First-principles data

- titanium telluride TiTe₂, sheet: DFT (r2SCAN) mean nearest-neighbour (NN) spacing 2.775 Å, distance between the outermost atomic planes 3.412 Å, cell parameter a 3.791 Å, mean distance between the tellurium site and the 3 closest atoms 2.775 Å
- aluminum gallium phosphide AlGa₅P₆ (Cm, monoclinic), (100)-plane biaxial strain: +2%, cell clamped out of plane: DFT-PBE mean nearest-neighbour (NN) spacing 2.398 Å, minimum first-shell coordination distance d_min of P 2.393 Å, distance from P to its farthest first-shell neighbor 2.424 Å
- intermetallic W₂MoCo (Fm-3m, cubic), uniaxial ε_[111] = +1.6%, ε⊥ = 0: DFT-PBEsol mean nearest-neighbour (NN) spacing 2.655 Å, minimum first-shell coordination distance d_min of Mo 2.658 Å, distance from Mo to its farthest first-shell neighbor 2.689 Å
- Ta3WC4 (R-3m), +2% uniaxial strain along [0001], other dimensions held: DFT-PBEsol mean nearest-neighbour (NN) spacing 2.216 Å, minimum first-shell coordination distance d_min of Ta 2.224 Å, distance from Ta to its farthest first-shell neighbor 2.237 Å